Calculated properties

YAg$_{2}$Sn$_{2}$ (P4/nmm, no. 129) by r2SCAN -> mean Bader charge (Y) 1.71 e, mean Bader charge (Ag) -0.55 e, mean Bader charge (Sn) -0.30 e
Zr$_{9}$Al$_{4}$O$_{3}$ (P6$_{3}$/mmc, no. 194) by r2SCAN -> mean Bader charge (Zr) 0.83 e, mean Bader charge (Al) -0.76 e, mean Bader charge (O) -1.48 e
In$_{3}$Ga$_{12}$Sn (P4/mmm, no. 123) by r2SCAN -> mean Bader charge (In) 0.20 e, mean Bader charge (Ga) -0.05 e, mean Bader charge (Sn) 0.05 e
Zn3Al7 (C2/m) by r2SCAN -> mean Bader charge (Zn) -0.56 e, mean Bader charge (Al) 0.24 e
MgMoNi$_{14}$ (P4/mmm, no. 123) by r2SCAN -> mean Bader charge (Mg) 1.60 e, mean Bader charge (Mo) 0.72 e, mean Bader charge (Ni) -0.17 e
KTh$_{2}$Se$_{6}$ (Immm, no. 71) by r2SCAN+rVV10 -> mean Bader charge (K) 0.83 e, mean Bader charge (Th) 2.23 e, mean Bader charge (Se) -0.88 e
RbAgBe$_{2}$F$_{6}$ (C2/c, no. 15) by r2SCAN -> mean Bader charge (Rb) 0.91 e, mean Bader charge (Ag) 0.81 e, mean Bader charge (Be) 1.78 e, mean Bader charge (F) -0.88 e
Y$_{3}$PdAg$_{2}$ (P4/mmm, no. 123) by r2SCAN -> mean Bader charge (Y) 1.61 e, mean Bader charge (Pd) -1.79 e, mean Bader charge (Ag) -1.52 e
ScPdZn$_{2}$ (Cmcm, no. 63) by r2SCAN -> mean Bader charge (Sc) 1.59 e, mean Bader charge (Pd) -1.22 e, mean Bader charge (Zn) -0.19 e
Sr$_{2}$NiRhSn$_{4}$ (Amm2, no. 38) by r2SCAN -> mean Bader charge (Sr) 1.35 e, mean Bader charge (Ni) -0.63 e, mean Bader charge (Rh) -1.10 e, mean Bader charge (Sn) -0.24 e
Sr$_{2}$P$_{3}$ (P2$_{1}$/c, no. 14) by r2SCAN+rVV10 -> mean Bader charge (Sr) 1.42 e, mean Bader charge (P) -0.95 e
AmSbO4 (P21/c) by r2SCAN -> mean Bader charge (Am) 2.16 e, mean Bader charge (Sb) 3.08 e, mean Bader charge (O) -1.31 e